When Sn2PbSi5 [Cmm2] is calculated with DFT-r2SCAN, the formation energy is 0.23 eV per atom.
We ran optPBE-vdW on Kr [Pm-3n] (remark: without LO-TO splitting) and found that its highest zone-center phonon is 84 cm⁻¹.
We ran DFT-r2SCAN on In3GaP2As2 [Cm] and found that its formation energy is -0.39 eV per atom.
We ran PET-OMat-S (machine-learned potential) on FeTaO$_{4}$ [F222] and found that its shear modulus (Hill average) is 49.35 GPa, its Young's modulus (Hill average) is 134.8 GPa, its highest zone-centre vibration of the computed cell is 889.4 cm⁻¹, its Poisson's ratio (Hill average) is 0.365, its longitudinal speed of sound in a polycrystal is 5.985 km/s and its transverse speed of sound in a polycrystal is 2.755 km/s.